Simulation summary

gaseous GeCl2Br2⁻, doublet, anion of: dibromodichlorogermane by ωB97X-D3(BJ) → central atom–ligand distance d(Ge–Cl) 2.213 Å, central atom–ligand distance d(Ge–Br) 2.513 Å, angle Br-Ge-Br 145 degrees, Br-Ge-Cl bond angle 101 degrees, angle Cl-Ge-Cl 101 degrees